First-principles data

Calculations on BiLiF6 [R-3] with DFT-PBEsol (remark: doubtful) yield an electron band mass of 1.23 m_0.